Calculated properties

| Compound | System | Method | Remark | Result |
|---|---|---|---|---|
| SiO2 (amorphous, F coverage 4.1 nm⁻²) | etch step (*O)2SiF2 + CF4(g) → (*O)SiF3 + *OCF3 (CF4 breaking the Si-O back bond), cleavage of the 1.61 Å bond of the Si initially coordinated by F at 1.56 and 1.58 Å and O at 1.60 and 1.61 Å, cell area 1.45 nm² | transition-state theory on r2SCAN+rVV10 | this method missed its lab check on barriers; one patch of a glass that a learned potential made; one site of one small amorphous model; the surface is metastable, as it has a lower form | log10 of the forward rate per vacant site (s⁻¹) from the gas at a reactant partial pressure of 1 Torr and 25 °C -46.7; log10 of the forward rate per vacant site (s⁻¹) from the gas at a reactant partial pressure of 1 Torr and 250 °C -25.8; log10 of the forward rate per vacant site (s⁻¹) from the gas at a reactant partial pressure of 1 Torr and 600 °C -14.5; log10(k/s⁻¹) for barrier crossing from the adsorbed state at 25 °C -41.5; log10(k/s⁻¹) for barrier crossing from the adsorbed state at 250 °C -18.7; log10(k/s⁻¹) for barrier crossing from the adsorbed state at 600 °C -6.5 |
| Si(111), with one H on each top Si atom | etch step (*Si)GeHCl2 + H2O(g) → *SiH + GeHCl2(OH)(g) (H2O breaking the last Ge-Si back bond), 1.15 nm² cell | transition-state theory on HSE06-D3(BJ)//r2SCAN+rVV10 with a ωB97M-V cluster correction | r2SCAN+rVV10 missed its lab check on barriers | log10 of the forward rate per vacant site (s⁻¹) from the gas at a reactant partial pressure of 1 Torr and 25 °C -30.7; log10 of the forward rate per vacant site (s⁻¹) from the gas at a reactant partial pressure of 1 Torr and 250 °C -16.6; log10 of the forward rate per vacant site (s⁻¹) from the gas at a reactant partial pressure of 1 Torr and 600 °C -9.0; log10(k/s⁻¹) for barrier crossing from the adsorbed state at 25 °C -25.1; log10(k/s⁻¹) for barrier crossing from the adsorbed state at 250 °C -9.8 |
| 2×1-reconstructed Si(001) with rebonded SB steps, otherwise H-terminated | reaction GeH4(g) → GeH3* + H* (dissociative adsorption) at two neighbouring rebonded atoms at a step's foot (bare Ge and bare Ge), lateral cell area of 4.73 nm² | transition-state theory on r2SCAN+rVV10 | this method missed its lab check on barriers | log10 of the rate in s⁻¹ per unoccupied site for gas-phase reactant at 1 Torr crossing the barrier at 400 °C 3.9; log10 of the rate in s⁻¹ per unoccupied site for gas-phase reactant at 1 Torr crossing the barrier at 600 °C 3.8; log10 of the rate in s⁻¹ per unoccupied site for gas-phase reactant at 1 Torr crossing the barrier at 800 °C 3.7; log10 of the rate in s⁻¹ per unoccupied site for gas-phase reactant at 1 Torr crossing the barrier at 1000 °C 3.7; log10(k/s⁻¹) from the adsorbed state at 400 °C 11.2; log10(k/s⁻¹) from the adsorbed state at 600 °C 11.4 |